Computed values

At the r2SCAN+D3(BJ) level, a neutral S vacancy (site 3 of 4) in Nb2WVS8 in Pmm2 (24-atom cell) shows a DOS within ~0.4 eV of E_F of 0.506 states/eV per atom.

At the hybrid DFT (HSE06) level, the (110) surface plane of V3Rh2Pt in P4/mmm, No. 123 (7.6-Å-thick slab) (remark: doubtful: it includes the strain energy of another functional's geometry) shows a surface energy of 2.77 J/m^2.

According to DFT (r2SCAN), ordered In1.5Ga0.5SbBi in C2, No. 5 has a ρ of 6.352 g/cm3, a mean nearest-neighbour distance of 2.762 Å, a lattice parameter a of 14.62 Å, a lattice constant b of 6.557 Å, a length of lattice vector c of 6.555 Å and an angle between the a and c axes of the conventional cell of 116.5 deg.

At the optB86b-vdW level, aluminum-site tantalum (6-fold site) in Cu2Al3 in P-3m1, No. 164 (1/27 substitution) shows a DOS within ~0.4 eV of E_F of 0.339 states/eV per atom.

At the MN12-SX level, ordered In0.75Al0.25As in P-4m2, No. 115 shows a calculated widest gap in the density of states around E_F of 0.490 eV and a calculated E_gap (HOMO-LUMO) of 0.490 eV.

At the r2SCAN+rVV10 level, tin-site antimony in ZrNbSn in I4/mmm, No. 139 (1/10 substitution) shows a DOS within ~0.4 eV of E_F of 0.507 states/eV per atom.

At the DFT-LDA level, CaZn3Al in I4mm, No. 107 (remark: doubtful: it includes the strain energy of another functional's geometry) shows a formation energy of -0.23 eV/atom.

According to DFT (r2SCAN), Ga substituting for Zn (site 1 of 2) in Cu13Zn3 in P-6m2 (1 in 9) has a DOS within ~0.4 eV of E_F of 0.277 states/eV per atom.

According to HSEsol, VZnCd2Ga3 in C2/m, No. 12 has a DOS within ~0.4 eV of E_F of 0.270 states/eV per atom, a G_Hill of 52.72 GPa, a VRH-averaged elastic modulus E of 134.2 GPa, a Poisson's ratio (Voigt–Reuss–Hill average) of 0.273, a speed of sound (longitudinal, polycrystalline) of 4.722 km s⁻¹ and a polycrystalline shear wave velocity of 2.639 km s⁻¹.

At the ωB97X level, Pb substituting for Tl in Tl2ZrBr6 in C2/m (1 in 8) shows a net magnetic moment of the simulation cell (spin only) of 1 μB and a largest local magnetic moment (spin contribution) of 0.713 μB.

According to hybrid DFT (HSE06), the (010) surface of Sr2FeNbO6 in P21/c (5.6 Å film) (remark: not the ground state) has a surface energy of 0.93 J/m^2.

According to optPBE-vdW, CoNiB2 in Pmc2_1, No. 26 has a V/N of 8.0 Å3/atom.